First-principles data

Q: What does RPBE on rescaled r²SCAN geometries give for the H-O pair (interstitial H and interstitial O) in Ru (space group P63/mmc) (96-site supercell, 2.05 Å apart, sharing no host neighbours, H beside 3 Ru, O beside 4 Ru) (remark: not checked against measurements)?
A: The E_bind (> 0 attractive, < 0 repulsive) is -0.176 eV.